First-principles data

## a-HfO2 (6.7 OH/nm²), bis(ethylcyclopentadienyl)ruthenium adsorbed on a full inhibitor layer of aniline (bound by aniline + OH* → C6H6N* + H2O; 4.2 per nm²), lateral cell area 1.19 nm², under 10 Pa of gas
transition-state theory on r2SCAN+rVV10 results
remark: not checked against measurements; one patch of a glass that a learned potential made; with estimated vibrations
log10 of the equilibrium fractional coverage by the intact molecule, ignoring reactions (250 °C): -7.7

## gaseous AsMe2F
PBE0-D3(BJ) results
dipole moment: 2.49 D
HOMO energy: -7.21 eV
calculated HOMO-LUMO gap: 6.77 eV
zero-point energy: 198.6 kJ/mol
standard entropy at 298 K: 332 J/(mol K)
harmonic wavenumber of the strongest infrared band: 643 cm-1

## indium arsenide (InAs), N on the As site, μi = μi(pure element) for every species
HSE results
remark: not checked against measurements
formation energy with Fermi level in mid gap: 1.91 eV
most stable charge with Fermi level in mid gap: 0.00 e
formation energy with Fermi level at valence band top (charge 0): 1.91 eV

## hydrogenated amorphous silicon nitride (SiN:H) with 20% H (modelled as Si44N62H26), reaction Si-H + HBr → Si-Br + H2 of one molecule with one Si-H bond, at one 1.48 Å bond picked for a low product, with the attacked Si bonded to 1 H and 3 N, and the leaving H to 1 Si
r2SCAN on r2SCAN+rVV10 geometries results
remark: barely checked against measurements; the glass is a bond-switching model; probably about 0.2 eV too low, to judge by coupled cluster on molecules
transition-state energy (relative to the free gas and the empty glass): 1.24 eV
activation barrier (from the molecule's lowest state beside the bond): 1.63 eV

## interstitial Mo in OSG (SiCOH) (a quarter of bridging linkages CH2), charge state +1, averaged over cells
r²SCAN results
remark: the glass is a bond-switching model
Bader charge of Mo (at the start of migration): 1.26 e
net spin moment (at the start of migration): 3.7 μB
distance from Mo to its nearest atom (at the start of migration): 1.85 Å
strain energy of the glass (at the start of migration): 3.78 eV

## α-cristobalite SiO2(101) with 4.9 × 10¹⁴ F atoms per cm², ligand transfer F* + SiCl2(CH3)2 → Cl* + SiFCl(CH3)2, which hands Cl to a top Si atom (originally bonded to 3 O and 1 F), surface unit cell of 1.63 nm²
ωB97M-V//r2SCAN+rVV10 with a CCSD(T) cluster correction results
remark: r2SCAN+rVV10 missed its lab check on barriers
activation barrier (from the adsorbed state): 2.10 eV
transition-state energy (relative to the separated reactants): 1.68 eV
reverse barrier (from the adsorbed products): 1.92 eV
overall barrier (largest rise from any state to a later one, desorption included): 2.10 eV

## aqueous conversion of [Hf(OH)4(H2O)2] and C5H8O2 into [Hf(C5H7O2)(OH)3(H2O)] with elimination of 2 H2O, ligand, in any protonation state: acetylacetonate
LC-ωPBE-D3(BJ)/SMD//B3LYP-D4 with no outer waters results
remark: not checked against measurements, and ωB97M-V/SMD's mean absolute error on binding constants is 8.1 log units
log10 of the equilibrium constant at 25 °C: 7.1

## H2S on 1 ML CH3-capped Si(111) (one CH3 atop each top Si), not dissociated, surface concentration 0.87E14 cm-2
rev-vdW-DF2//r2SCAN+rVV10 results
remark: not checked against measurements
adsorption energy (negative if bound): -0.13 eV